Computed values

Q: What does r²SCAN molecular dynamics give for one impact of a neutral 25 eV Ar atom on amorphous SiO2 with 2.1 OSiMe3 and 2.1 OH per nm² (incident along the normal, on a line that passes 1.65 Å from H 1.5 Å above the top and 0.92 Å from O 1.2 Å below the top, slab at 0 K) (remark: the total energy wasn't well conserved; one trajectory, not a mean; a learned potential made the glass)?
A: The final Ek(remaining atoms) at t = 357 fs is 8.91 eV, the ΔE_pot at end of run (357 fs) is 11.09 eV and the energy transferred to the surrounding solid, modelled by damping, over the full 357 fs trajectory is 6.32 eV.